Simulation summary

* Fe2 Pd1 S4 [Cmm2]: r²SCAN+rVV10 V/N 18.1 Å³/atom